First-principles data

Q: What does DFT-HSE06 give for the (010) surface of Ag₂Si₄Y₃ (C2/m) (film thickness 8.4 Å)?
A: The electronic DOS in a window of about ±0.2 eV centered on the Fermi energy is 0.224 states/eV per atom.

Q: What does DFT-r2SCAN give for GdOs₂Si₂ (I4/mmm)?
A: The electronic DOS in a window of about ±0.2 eV centered on the Fermi energy is 0.546 states/eV per atom, the spin polarisation in the vicinity of the Fermi level is -11.77 % and the largest single-site spin moment (m_max) is 6.823 μ_B.

Task: estimate the DFT (LDA) result for the (0001) surface of Ca₂Sr₂Zn₃ (R3̄m) (film thickness 8.8 Å).
Answer: electronic DOS in a window of about ±0.2 eV centered on the Fermi energy 0.828 states/eV per atom

Task: estimate the DFT (LDA) result for the (001) surface of InSn (Pmmn) (film thickness 20.1 Å).
Answer: electronic DOS in a window of about ±0.2 eV centered on the Fermi energy 0.407 states/eV per atom

Q: What does SG4 give for BaIn (Cmcm)?
A: The electronic DOS in a window of about ±0.2 eV centered on the Fermi energy is 0.416 states/eV per atom.

Task: estimate the BEEF-vdW result for the (110) surface of Cu₂HfIn (Fm3̄m) (film thickness 6.7 Å).
Answer: electronic DOS in a window of about ±0.2 eV centered on the Fermi energy 0.683 states/eV per atom

Q: What does DFT-HSE06 give for the (100) surface of AuHfNb (P4/nmm) (film thickness 6.8 Å)?
A: The electronic DOS in a window of about ±0.2 eV centered on the Fermi energy is 0.579 states/eV per atom.

Task: estimate the DFT-HSE06 result for the (112̄0) surface of Co₃NiRu₂ (P3m1) (film thickness 7.8 Å) (remark: doubtful: the cells may be in different spin or electronic states, so their differences needn't come from the stated change).
Answer: electronic DOS in a window of about ±0.2 eV centered on the Fermi energy 0.382 states/eV per atom and spin polarisation in the vicinity of the Fermi level 4.73 %

Task: estimate the DFT-HSE06 result for NiS2 (Pnnm).
Answer: electronic DOS in a window of about ±0.2 eV centered on the Fermi energy 0.579 states/eV per atom

Task: estimate the DFT-r2SCAN result for RhSc₂Zn (P4/mmm).
Answer: electronic DOS in a window of about ±0.2 eV centered on the Fermi energy 0.564 states/eV per atom and mean Fermi velocity ⟨vF⟩ 4.786 10⁵ m/s

Q: What does HISS give for a (101) slab of Ga₂Sc₂Zr (about 12 Å thick, orientation given in the ordered crystal's axes, with tin in place of the outermost gallium)?
A: The electronic DOS in a window of about ±0.2 eV centered on the Fermi energy is 0.668 states/eV per atom.

Task: estimate the DFT (LDA) result for the (010) surface of ordered In₀.₆Ga₀.₄Te (C2/m) (film thickness 8.5 Å).
Answer: electronic DOS in a window of about ±0.2 eV centered on the Fermi energy 0.360 states/eV per atom